DFT results

Calculations on CoNi2Cu [P4mm] with PBEsol yield a net magnetic moment μ of 0.71 μ_B/atom. With SCAN, we obtain for tetragonal AlBiTi₂O₆ [P4/mmm] (remark: doubtful: it includes the strain energy of another functional's geometry) a formation energy per atom of -2.26 eV per atom. With LDA, we obtain for HfNbN2 [P-6m2] (at 15 GPa) a density of states within about 0.2 eV of the Fermi energy of 0.316 states/eV per atom and an average Fermi velocity of 4.948 10⁵ m/s. Calculations on TaZr2C2Si [P3m1] with PBEsol yield an average volume per atom of 14.0 Å3/atom.